Hf₂CSe MAX phase / BLYP / ΔE_f: -1.17 eV per atom
CoNiGe₂ (Pmc2₁) / PBEsol / ΔE_f: -0.35 eV per atom